C16H11BrO in Pc by r2SCAN+rVV10 → electron effective mass 3.50 electron masses
Ca3GaN3 in R3m by r²SCAN → electron effective mass 0.31 electron masses
Rb2NiPdCl6 in Fm-3m by r2SCAN+U → electron effective mass 0.54 electron masses
Sb2F7 in P2_1/m by r2SCAN+rVV10 → electron effective mass 2.60 electron masses
C8H12O2 in P2_1 by r2SCAN+rVV10 → electron effective mass 22.00 electron masses
NaAl(SO4)2 in C2/m by r²SCAN → electron effective mass 0.54 electron masses
Fe7Si2O12 in C2/c by r2SCAN+U → electron effective mass 3.60 electron masses
Y5O4(SeO3)2Br3 in C2/m by r²SCAN → electron effective mass 1.70 electron masses
NbVO4 in C2 by r2SCAN+U → electron effective mass 0.68 electron masses
Ba2AgScO4 in P4/mmm by r²SCAN → electron effective mass 1.50 electron masses
TlMnNpSe3 in P2_1/m by r2SCAN+rVV10 → electron effective mass 3.40 electron masses
CdSn2S3 in Imm2 by r2SCAN+rVV10 → electron effective mass 0.28 electron masses
ZnSbF5 in Cc by r²SCAN → electron effective mass 0.82 electron masses
C14H12N2O2 in P2_1/c by r2SCAN+rVV10 → electron effective mass 6.10 electron masses
Fr2NaIrF6 in Fm-3m by r²SCAN → electron effective mass 2.00 electron masses
CsRb5H6 in C2/m by r2SCAN+rVV10 → electron effective mass 0.50 electron masses